Computed values

1. Bi1 Rh1 S1 (P213): r2SCAN net magnetization 0.00 μ_B/atom
2. Pb2 S1 Sb2 Te4 (P-3m1): r2SCAN's bands fitted to HSE06's (with spin-orbit coupling) HSE06 band gap of the underlying bands, including spin–orbit coupling 0.24 eV
3. Co5 O8 (F-43m): r2SCAN site magnetic moment (max.) 2.64 μB, magnetisation μ0M 0.46 T, absolute DOS spin polarization at EF 100 %, energy by which FM order is favored over the best competing order 54 meV per magnetic atom
4. Dy3 In3 Pd2 (Cmcm): r2SCAN+rVV10 enthalpy of formation -0.77 eV atom⁻¹
5. Ba5 Nb2 O10 (Cmc21), (001) face: r2SCAN (remark: may be polar) surface energy γ 1.22 J/m2
6. N1 Si3 Zr5 (P63/mcm): r2SCAN ⟨ε2^inter⟩ (λ = 800–2500 nm) 26.0, volume-normalized absorption cross-section of a small spherical particle in water, averaged over λ = 700–1350 nm 5.5 μm² per μm³, volume-normalized absorption cross-section of a small spherical particle in water, averaged over λ = 400–700 nm 11.6 μm² per μm³
7. Fe1 Li3 O12 V4 (P1), temperature: 300: HSE06 (remark: without scattering by spins) lattice thermal conductivity (LTC) along the highest-LTC direction, HSE06-BTE, 300 K 2.52 W m-1 K-1, mean phonon thermal conductivity κph at 300 K for isotopically pure material (Boltzmann transport, HSE06) 2.06 W m-1 K-1, a-axis lattice thermal conductivity at 300 K (BTE, HSE06) 2.50 W m-1 K-1, lattice thermal conductivity κb at 300 K from HSE06 BTE calculations 1.89 W m-1 K-1, BTE-predicted c-direction phonon thermal conductivity κph at 300 K in HSE06 1.95 W m-1 K-1
8. MgCuSb (Pnma): r2SCAN r2SCAN BTE mean free path Λ50 at 50% thermal conductivity accumulation at 300 K 5.7 nm, relative weight of four-phonon processes in the scattering of heat-conducting phonons at 300 K (r2SCAN Boltzmann transport) 21.0 %
9. Ge1 O8 Zr3 (I-42m): a fit to the RPA's screening (on r2SCAN's bands) inverse screening length 1.49 Å⁻¹
10. LiFeGe2O6 (C2/c): r2SCAN+U with the gap of HSE06, with independent particles 193 nm k value of the film 0.52, 193 nm refractive index (RI) of the film 1.97
11. LaNi2P2 (I4/mmm): r2SCAN, quasi-harmonic to first order (remark: relaxed again to a c axis 9% longer than its try's) r²SCAN orientation-averaged coefficient of linear thermal expansion at 300 K 8.3 10⁻⁶/K, r2SCAN average linear TEC in the range 300–1000 K 9.2 10⁻⁶/K, thermodynamic Gruneisen parameter γth at T = 300 K from the r2SCAN meta-GGA 1.051, r2SCAN thermal pressure coefficient at 300 K 2.52 MPa/K
12. zircon-type LuVO4, temperature: 300: Boltzmann equation in the hybrid HSE06 HSE06-BTE ⟨κl⟩ at 300 K 6.44 W m-1 K-1, lowest principal lattice thermal conductivity (LTC) at 300 K from an HSE06 phonon BTE calculation 5.97 W m-1 K-1, κL,max/κL,min at 300 K (HSE06, BTE) 1.24, mean ratio of phonon linewidth to phonon frequency at 300 K from the Boltzmann equation with HSE06 force constants 2.27 %, off-diagonal share of the lattice thermal conductivity at 300 K in an HSE06 BTE calculation 4.80 %; vs experiment: thermal conductivity = 8 W/(m K) (single crystal, along c, undoped, approximate literature average)
13. Ca1 Te4 Y2 (C2/m), temperature: 300: HSE06 BTE-predicted c-direction phonon thermal conductivity κph at 300 K in HSE06 2.48 W m-1 K-1
14. Na4 O4 Ti1 (P-1): TASK calculated E_gap 6.04 eV
15. Nb1 Re2 Ti1 (Fm-3m): the bands' velocities (r2SCAN, with PBEsol's spin-orbit correction) ωp (r2SCAN + SOC correction, if any) 6.18 eV
16. As1 Bi1 Ni1 O5 (P-1): Boltzmann equation in r2SCAN+U (remark: without scattering by spins) ratio of κph along the most conductive direction to that along the least conductive (300 K, Boltzmann equation, r²SCAN+U) 1.39, lowest directional κL at 300 K (r2SCAN+U, phonon BTE) 4.05 W m-1 K-1, average κ_lat (r2SCAN+U, 300 K) 4.90 W m-1 K-1